Density: theory against experiment

alpha-MoO3. Calculations give 4.593 g/cm³ with PBEsol, 4.6 g/cm³ with r2SCAN, 4.68 g/cm³ with rev-vdW-DF2, 4.61 g/cm³ with r2SCAN+U and 4.75 g/cm³ with HSE06+D3. In the lab it is 4.71 g/cm³ (molybdite, 299 K, X-ray density), 4.696 g/cm³ (299 K), 4.69 g/cm³ (orthorhombic) and 4.692 g/cm³ (molybdite, orthorhombic, 294 K).

shandite Ni3Pb2S2. Calculations give 8.92 g/cm³ with r2SCAN+rVV10, 9.053 g/cm³ with PBEsol, 8.73 g/cm³ with r2SCAN and 8.431 g/cm³ with PBE. In the lab it is 8.867 g/cm³ (β, shandite, X-ray).

L21 Ni2MnGa. Calculations give 8.37 g/cm³ with r2SCAN, 8.47 g/cm³ with r2SCAN+rVV10, 8.21 g/cm³ with PBE and 8.622 g/cm³ with PBEsol. In the lab it is 8.22 g/cm³ (L2_1, single crystal, X-ray density from cell with a = 5.805 A, X-ray diffraction).

cubic Li3Bi (Fm-3m). Calculations give 5.02 g/cm³ with PBE, 5.201 g/cm³ with PBEsol, 5.16 g/cm³ with HSE06, 5.07 g/cm³ with r2SCAN and 5.24 g/cm³ with HSEsol. In the lab it is 5.06 g/cm³ (Fm-3m).